{"formula": "the aqueous cleavage of the Si-Ge bond of SiH(OH)2-GeH3 (a cluster model of SiGe) by NH2O⁻", "case": "3 further explicit waters, etchant at 1 mol/L, associative path", "xc": "ωB97M-V/SMD//B3LYP-D4", "remark": "this method missed its lab check; ωB97M-V's barriers for Ge and SiGe are far above those from measured etch rates", "Gibbs energy barrier at 25 °C (largest rise from the reactants or any minimum reached first) [kJ/mol]": 41.5, "log10 of the Eyring rate per bond in s⁻¹ (25 °C, 1 mol/L of etchant)": 5.5}
{"formula": "the aqueous cleavage of the Ge-Si bond of Ge(SiH3)2F-SiH3 (a cluster model of SiGe) by OH⁻", "case": "3 further explicit waters, etchant at 1 mol/L, associative path", "xc": "ωB97M-V/SMD//B3LYP-D4", "remark": "this method missed its lab check; ωB97M-V's barriers for Ge and SiGe are far above those from measured etch rates", "Gibbs energy barrier at 25 °C (largest rise from the reactants or any minimum reached first) [kJ/mol]": 105.7, "log10 of the Eyring rate per bond in s⁻¹ (25 °C, 1 mol/L of etchant)": -5.7, "log10 of the second-order Eyring rate constant per bond in L mol⁻¹ s⁻¹ (25 °C, dilute limit)": -2.6}
{"formula": "Si–N bond cleavage by H3PO4 together with H3O⁺ in the silicon nitride cluster model Si(NH2)F2-NHSiH3 in aqueous solution", "case": "associative route in 1 M pre-associated etchant with 3 extra explicit solvent waters, an alternative to the lowest-lying route located", "xc": "LC-ωPBE-D3(BJ)/SMD//B3LYP-D4", "remark": "this method missed its lab check; ωB97M-V's Si-N barriers are far below those from measured etch rates", "Gibbs energy barrier at 25 °C (largest rise from the reactants or any minimum reached first) [kJ/mol]": 58.6}
{"formula": "water-induced Al–N bond scission in aqueous Al(OH)2(H2O)-NH2 (a molecular model of AlN)", "case": "hydrolysis pathway, in pure water, 3 extra water molecules treated explicitly", "xc": "DLPNO-CCSD(T)/CBS//B3LYP-D4 plus ωB97M-V/SMD solvation", "remark": "this method missed its lab check; the metal has fewer neighbors than in many solids, so may react far more easily than its film; the metal may hold too few waters; ωB97M-V's barriers on metals are below measured ones", "Gibbs energy barrier at 25 °C (largest rise from the reactants or any minimum reached first) [kJ/mol]": 39.7, "log10 of the Eyring rate per bond in s⁻¹ (25 °C, in pure water)": 5.8}